First-principles data

crystal	space group	theory	remark	result
K3NaVCl6	R-3c	r²SCAN+U+rVV10	-	theoretical least direct gap 3.54 eV
GdVO2(SeO3)2	P21/m	r2SCAN meta-GGA	-	theoretical least direct gap 1.87 eV
Tl2Ti3O7	P21/m	r2SCAN meta-GGA	-	theoretical least direct gap 3.05 eV; theoretical band gap with spin-orbit coupling 3.03 eV
CaZr(AsO4)2	I-4m2	GW (G0W0 from r²SCAN)	-	theoretical least direct gap 6.67 eV; quasiparticle weight at valence top 0.77; quasiparticle weight at conduction bottom 0.82; theoretical band gap with spin-orbit coupling 6.67 eV; theoretical least direct gap with spin-orbit coupling 6.67 eV
Cs6H5F	C2/m	r²SCAN+rVV10	-	theoretical least direct gap 2.83 eV
K2AgNbS4	Fddd	HSE06 hybrid DFT	-	theoretical least direct gap 3.06 eV; theoretical band gap with spin-orbit coupling 3.06 eV
KYb(C2O4)2·4H2O	C2/c	HSE06 hybrid DFT	-	theoretical least direct gap 4.62 eV
DyAl3C3	P63/mmc	HSE06 hybrid DFT	4f levels left out	theoretical least direct gap 1.54 eV
RbKH2Br4	I422	HSE06 hybrid DFT	-	theoretical least direct gap 5.73 eV; theoretical band gap with spin-orbit coupling 5.55 eV; theoretical least direct gap with spin-orbit coupling 5.55 eV
KScPuBr6	P-31c	r²SCAN+U	-	theoretical least direct gap 0.25 eV; theoretical band gap with spin-orbit coupling 0.28 eV
Rb2PuBr4F2	C2/m	HSE06 hybrid DFT	-	theoretical least direct gap 2.26 eV
Ca14Zn4Al12O35	F23	r2SCAN meta-GGA	-	theoretical least direct gap 0.47 eV
Rb2K3WO6	C2/m	HSE06 hybrid DFT	-	theoretical least direct gap 0.69 eV
La4PrN5	Immm	HSE06 hybrid DFT	4f levels left out	theoretical least direct gap 0.77 eV
C18H24CuN6O10	P-1	HSE06 hybrid DFT	-	theoretical least direct gap 3.77 eV
C3H6N14O2	P-1	HSE06 hybrid DFT	-	theoretical least direct gap 4.64 eV; theoretical band gap with spin-orbit coupling 4.59 eV